{"compound": "AlClI2 adsorbed on the (110) facet of Al3Ti with Al as the terminating layer", "method": "r2SCAN+rVV10//rev-vdW-DF2", "remark": "the same calculation in rev-vdW-DF2 missed its lab check on binding energies; some starts fell apart, so it may be short-lived", "Gibbs adsorption energy within the harmonic approximation at 200 °C and 10 Pa [eV]": -1.02, "Gibbs adsorption energy within the harmonic approximation at 300 °C and 10 Pa [eV]": -0.74, "Gibbs adsorption energy within the harmonic approximation at 400 °C and 10 Pa [eV]": -0.48}
{"compound": "CO2/Mo(110) adsorption system", "method": "r2SCAN+rVV10//rev-vdW-DF2", "remark": "the same calculation in rev-vdW-DF2 missed its lab check on binding energies", "Gibbs adsorption energy within the harmonic approximation at 200 °C and 10 Pa [eV]": -0.59, "Gibbs adsorption energy within the harmonic approximation at 300 °C and 10 Pa [eV]": -0.34, "Gibbs adsorption energy within the harmonic approximation at 400 °C and 10 Pa [eV]": -0.09}
{"compound": "CH3CHO adsorbate on the Co/Si-terminated CoSi2(110) facet", "method": "optB88-vdW//rev-vdW-DF2", "remark": "the same calculation in rev-vdW-DF2 missed its lab check on binding energies", "Gibbs adsorption energy within the harmonic approximation at 200 °C and 10 Pa [eV]": -0.45, "Gibbs adsorption energy within the harmonic approximation at 300 °C and 10 Pa [eV]": -0.18, "Gibbs adsorption energy within the harmonic approximation at 400 °C and 10 Pa [eV]": 0.09}
{"compound": "adsorbed SiH2I2 on the Si termination of C49-TiSi2(021) (indexed with a < c < b)", "method": "rev-vdW-DF2", "remark": "this method missed its lab check on binding energies", "Gibbs adsorption energy within the harmonic approximation at 200 °C and 10 Pa [eV]": 0.80, "Gibbs adsorption energy within the harmonic approximation at 300 °C and 10 Pa [eV]": 1.05, "Gibbs adsorption energy within the harmonic approximation at 400 °C and 10 Pa [eV]": 1.30}
{"compound": "atomic Cl adsorbed on Si-terminated TaSi2(10-12)", "method": "optB88-vdW//rev-vdW-DF2", "remark": "the same calculation in rev-vdW-DF2 missed its lab check on binding energies", "Gibbs adsorption energy within the harmonic approximation at 200 °C and 10 Pa [eV]": -2.55, "Gibbs adsorption energy within the harmonic approximation at 300 °C and 10 Pa [eV]": -2.34, "Gibbs adsorption energy within the harmonic approximation at 400 °C and 10 Pa [eV]": -2.14}
{"compound": "WOCl2/W(110) adsorption system", "method": "RPBE//rev-vdW-DF2", "remark": "the same calculation in rev-vdW-DF2 missed its lab check on binding energies; may be bound too weakly, as this method favours another spin; some starts fell apart, so it may be short-lived", "Gibbs adsorption energy within the harmonic approximation at 200 °C and 10 Pa [eV]": -2.29, "Gibbs adsorption energy within the harmonic approximation at 300 °C and 10 Pa [eV]": -1.99, "Gibbs adsorption energy within the harmonic approximation at 400 °C and 10 Pa [eV]": -1.70}
{"compound": "CH3CCH adsorbed on the ScSi (010) face terminated by scandium and silicon (c axis shortest, b axis longest)", "method": "RPBE//rev-vdW-DF2", "remark": "the same calculation in rev-vdW-DF2 missed its lab check on binding energies", "Gibbs adsorption energy within the harmonic approximation at 200 °C and 10 Pa [eV]": 0.35, "Gibbs adsorption energy within the harmonic approximation at 300 °C and 10 Pa [eV]": 0.62, "Gibbs adsorption energy within the harmonic approximation at 400 °C and 10 Pa [eV]": 0.89}
{"compound": "HCHO adsorbed on the Si-terminated (10-11) surface of hexagonal MoSi2", "method": "optB88-vdW//rev-vdW-DF2", "remark": "the same calculation in rev-vdW-DF2 missed its lab check on binding energies", "Gibbs adsorption energy within the harmonic approximation at 200 °C and 10 Pa [eV]": -0.58, "Gibbs adsorption energy within the harmonic approximation at 300 °C and 10 Pa [eV]": -0.32, "Gibbs adsorption energy within the harmonic approximation at 400 °C and 10 Pa [eV]": -0.06}
{"compound": "AlH2(MeCp) adsorbed on Al/Sc-terminated Al3Sc(111)", "method": "RPBE//rev-vdW-DF2", "remark": "the same calculation in rev-vdW-DF2 missed its lab check on binding energies; some starts fell apart, so it may be short-lived", "Gibbs adsorption energy within the harmonic approximation at 200 °C and 10 Pa [eV]": 0.44, "Gibbs adsorption energy within the harmonic approximation at 300 °C and 10 Pa [eV]": 0.72, "Gibbs adsorption energy within the harmonic approximation at 400 °C and 10 Pa [eV]": 0.99}
{"compound": "Al(CH3)3* on γ-TiAl(110) with Al termination", "method": "optB88-vdW//rev-vdW-DF2", "remark": "the same calculation in rev-vdW-DF2 missed its lab check on binding energies; some starts fell apart, so it may be short-lived", "Gibbs adsorption energy within the harmonic approximation at 200 °C and 10 Pa [eV]": 0.42, "Gibbs adsorption energy within the harmonic approximation at 300 °C and 10 Pa [eV]": 0.70, "Gibbs adsorption energy within the harmonic approximation at 400 °C and 10 Pa [eV]": 0.97}
{"compound": "Cu(iPr-amd) adsorbed on Cu(111)", "system": "iPr-amd: N,N'-diisopropylacetamidinate", "method": "rev-vdW-DF2", "remark": "this method missed its lab check on binding energies", "Gibbs adsorption energy within the harmonic approximation at 200 °C and 10 Pa [eV]": -1.40, "Gibbs adsorption energy within the harmonic approximation at 300 °C and 10 Pa [eV]": -1.09, "Gibbs adsorption energy within the harmonic approximation at 400 °C and 10 Pa [eV]": -0.78}
{"compound": "Ru(tmm)(CO)3 adsorbed on Ru(10-11)", "system": "tmm: trimethylenemethane", "method": "r2SCAN+rVV10//rev-vdW-DF2", "remark": "the same calculation in rev-vdW-DF2 missed its lab check on binding energies", "Gibbs adsorption energy within the harmonic approximation at 200 °C and 10 Pa [eV]": -3.57, "Gibbs adsorption energy within the harmonic approximation at 300 °C and 10 Pa [eV]": -3.26, "Gibbs adsorption energy within the harmonic approximation at 400 °C and 10 Pa [eV]": -2.95}